When KLiMgTe2 (P3m1) is calculated with LAK, the E_form is -1.13 eV per atom.
When C4HfNbTi2 (Cmmm) is calculated with DFT-HSE06 (remark: doubtful: it includes the strain energy of another functional's geometry), the E_form is -0.94 eV per atom.
When AgCNO (Cmcm) is calculated with MACE-MPA-0+D3(BJ) (machine-learned potential) (remark: doubtful: it relaxed to a cell whose proportions differ from the given one's by over 8%), the E_form is 0.26 eV per atom.
We ran PET-OMat-S (machine-learned potential) on Y6AlCr2N3 (C2/m) (remark: not the ground state) and found that its E_form is -0.63 eV per atom.